We ran GGA-PBEsol on ordered Ta0.5Nb0.5N (space group C2) and found that its mean interatomic distance between nitrogen and its 6 nearest neighbouring atoms is 2.219 angstrom. When C3HfN5Zr7 (space group Cm) is calculated with r²SCAN, the mean interatomic distance between nitrogen and its 6 nearest neighbouring atoms is 2.315 angstrom and the mean interatomic distance between carbon and its 6 nearest neighbouring atoms is 2.310 angstrom. When C6N2Nb4Ta3V (space group Cm) is calculated with r²SCAN, the mean interatomic distance between nitrogen and its 6 nearest neighbouring atoms is 2.226 angstrom and the mean interatomic distance between carbon and its 6 nearest neighbouring atoms is 2.248 angstrom.